formula; system; functional; diagonal element of the isotropic on-site force-constant matrix of Bi [eV/Å²]
zinc-blende GeSi; substitutional Bi on the Si site, modeled as ordered, charge state q = +1; r²SCAN; 11.5